First-principles data

MoPt2-type VPt2 (space group Immm), (001) surface, 8.4 Å film by DFT-PBE => work function 5.16 eV